Simulation summary

At the DFT-r2SCAN level, hexagonal lanthanum iron cobalt boride LaFeCo3B in P6/mmm shows a log moment slope with log volume of 1.58 and a hydrostatic bulk modulus of 147 GPa. At the DFT-r2SCAN level, orthorhombic chromium rhodium boride Cr2RhB2 in Immm shows a log moment slope with log volume of 1.84 and a hydrostatic bulk modulus of 179 GPa. According to DFT-r2SCAN, Sc2VFe3 in P63/mmc has a log moment slope with log volume of 1.48 and a hydrostatic bulk modulus of 96.3 GPa. At the DFT-r2SCAN level, MnPd8Cu2 in C2/m shows a log moment slope with log volume of 0.24 and a hydrostatic bulk modulus of 171 GPa.